Simulation summary

a-In–Ga–Zn–O with cation ratio In:Ga:Zn = 10:1:1, O atom (of a hydroxyl; neighbours In at 2.23 Å (which has 6 O), In at 2.35 Å (6 O), In at 2.41 Å (6 O); H at 0.971 Å; 0.97 Å from the defect) at interstitial H (charge +1; as a hydroxyl; nearest metals In at 2.5 Å, In at 2.6 Å, In at 2.6 Å, In at 2.9 Å and In at 3.1 Å) / r²SCAN (remark: not checked against measurements; a learned potential made the glass; without the cell's charged background, about 0.2 eV higher per unit of positive charge; with the core hole its sign may differ) / initial-state O 1s binding-energy shift (relative to its element's mean in the defect-free film): 0.71 eV / initial-state O 1s binding-energy shift (relative to the same atom without the defect): 0.98 eV
alpha-quartz silica (space group P3_221, no. 154), N-Cu pair (N_O–Cu_i), minimum-energy configuration at every charge state / HSE (remark: the supercell may bias an open shell's anisotropy; not checked against measurements) / lowest principal value of the elastic dipole (positive if it expands the crystal) (charge +2, Fermi level at the valence band top): -2.4 eV / middle principal value of the elastic dipole (positive if it expands the crystal) (charge +2, Fermi level at the valence band top): 2.0 eV / highest principal value of the elastic dipole (positive if it expands the crystal) (charge +2, Fermi level at the valence band top): 3.2 eV
alpha-Al2O3 (space group R-3c), P on Al's site, charge +1, spin 1/2, about C3 symmetry, nucleus: Al with 6 O at 1.83 to 1.97 Å, 3.67 Å from the atom with the most spin, mean of 3 alike / HSE (remark: this charge is never the stable one) / quadrupole coupling eQVzz/h of ²⁷Al: -2.76 MHz / field-gradient asymmetry η: 0.82 / net spin on the atom (in its Voronoi cell): 0.003 electrons / net s spin on the atom (in its PAW sphere): 0.001 electrons / net p spin on the atom (in its PAW sphere): 0.001 electrons / net d spin on the atom (in its PAW sphere): 0.001 electrons
reaction H2* → 2 H* on Al/Sc-terminated Al3Sc(111) precovered with 13.8 Al per nm², A = 1.16 nm² / rev-vdW-DF2 (remark: this method missed its lab check on clean surfaces' barriers; only an estimate, as no saddle converged; it binds differently on the clean surface) / energy of the transition state less that on the clean surface, both relative to the gas: 0.47 eV
ZrO2 (space group P42/nmc), interstitial F / r²SCAN / Bader charge of the F atom (defect charge +3): -0.78 e / Bader charge of the F atom (defect charge +1): -0.79 e / Bader charge of the F atom (defect charge -1): -0.81 e
TiO2 with a rutile-type crystal structure, (001) film clamped to the lattice of RuO2, space group P42/mnm, the ideal rutile cell's axes a ≤ b, single domain at 0 K and fixed strain / r2SCAN+rVV10 with PBEsol's Born charges and ε∞ (remark: this method missed its lab check; undoped rutile TiO2 comes out much too soft) / permittivity between fields of ±1 MV/cm (normal to the film): 221 / polarization induced by 1 MV/cm (normal to the film): 19.52 μC/cm² / energy density stored at 1 MV/cm (normal to the film): 9.28 J/cm³
TaN (space group P-6m2), WC-type structure, in shear on (11-22) along [11-2-3], other stresses relaxed / RPBE (remark: the same calculation in r2SCAN missed its lab check) / ideal shear strength (first peak of the true stress): 45.7 GPa
gas-phase EI fragmentation NHBr + e⁻ → [NBr]⁺ + H + 2e⁻ / ωB97M-V//ωB97X-D3(BJ) (remark: not checked against measurements) / thermochemical threshold energy at 0 K: 13.91 eV